compound & case & functional & remark & harmonic wavenumber [cm-1] \\
\hline
pristine Si(001)(2×1) & band of the Si-Si stretch of SiH2 bonded to Si (one mode per cell) at the reacting site after the step Si2H6(g) → Si2H5* + H* (at the two atoms of one dimer (bare Si and bare Si)), 2.4 nm² per periodic cell & GGA-PBEsol & the product may have lower forms & 400 \\
amorphous SiO$_{2}$ slab bearing 4.1 OH per square nanometer of surface & band of the umbrella of SiH3 bonded to O (one mode per cell) at the reacting site before the step O-H* + O-SiH3* → (O)2SiH2* + H2 (earlier: SiH3(NiPr2) binds at O-H and loses NiPr2 as HNiPr2), 1.5 nm² per periodic cell & rev-vdW-DF2 & such values missed their lab check in r2SCAN+rVV10; one small patch, and a learned potential made the glass & 929 \\